rev-vdW-DF2 on r2SCAN+rVV10 geometries gives one He atom on free-standing graphene with a six-atom hole (one ring) (at the saddle point for passage through the sheet) a size of the largest atomic moment that opposes the main one (in its PAW sphere) of 0.52 μB and a size of the largest atomic moment (in its PAW sphere) of 0.52 μB.
HSE06-D3(BJ) on r2SCAN+rVV10 geometries predicts that one Kr atom on free-standing graphene with a six-atom hole (one ring) (at the saddle point for passage through the sheet) has a size of the largest atomic moment that opposes the main one (in its PAW sphere) of 0.59 μB and a size of the largest atomic moment (in its PAW sphere) of 0.59 μB.